## C at the (11-22)[1-100] symmetric tilt grain boundary in hcp Ru, interstitially segregated, 1.06 solute atoms per square nanometre
r2SCAN + Landauer transport results
remark: this method missed its lab check on pure metals' clean boundaries; may not be converged
excess specific resistance relative to the clean boundary: 0.005 fΩ m²
RA product: 0.397 fΩ m²
electron reflection coefficient R (mean): 40.0 %
G/A (Landauer): 1.008 ×10¹⁵ S/m²